InGaZnO4 in a low-density amorphous state at 4.75 g/cm³, O atom (neighbours Zn at 1.94 Å (which has 3 O), Zn at 2.06 Å (3 O), In at 2.20 Å (5 O), In at 2.21 Å (5 O); 2.78 Å from the defect) at an O vacancy (charge +2; the missing O was bonded to 1 In and 3 Zn; nearest metals In at 2.0 Å, Zn at 2.0 Å, Zn at 2.3 Å, Zn at 3.1 Å and Zn at 3.2 Å) by LAK on r2SCAN geometries (remark: such values missed their lab check; a learned potential made the glass) -> oxygen-17 quadrupolar coupling C_Q 1.77 MHz, EFG tensor asymmetry 0.68
alpha-quartz silica (space group P3221), P substitutional on Si complexed with a C substitutional on O, charge +1, spin 1, about C1 symmetry, nucleus: P with 3 O at 1.53 Å and 1 C at 1.71 Å, part of the defect, 1.71 Å from the atom with the most spin by DD-PBE0 on HSE06 geometries (remark: the isotropic part lacks core polarization) -> isotropic ³¹P hyperfine coupling constant -80.8 MHz, b(³¹P) (A∥ = a + 2b) -5.54 MHz